We ran r2SCAN+rVV10 on a free-standing (001) film of 6 cation layers cut from monoclinic (P21/c) ZrO2 (2×1 cell, bare, doped with 1 Al for Zr and 1 F for O per 54 Å² cell, dopants in the middle layers) (remark: not checked against measurements) and found that its min. Al–F dist. is 2.35 Å and its mean bond-vector change far from the dopant atoms is 0.03 Å.